Simulation summary

ordered In0.25Al0.75P [P-43m], Mo(In) center, ordered alloy by r2SCAN with HSE06 band edges (remark: a further charge may be stable) → most positive thermodynamically stable charge state 1 e, lowest stable defect charge state -1 e